First-principles data

MoF$_6$ adsorbate on dimerized Si$_{0.5}$Ge$_{0.5}$(100), 2×1 reconstruction, every dimer atom carrying exactly one Cl (coverage 0.82 per nm², intact) was studied in r2SCAN+rVV10 (remark: the gap nearly closes, so it's sensitive to the cell and method; one random arrangement of the alloy), where its adsorbate net charge from Bader analysis equals -0.06 e and its adsorption-induced change in vacuum level, ΔE$_{vac}$ equals 0.01 eV.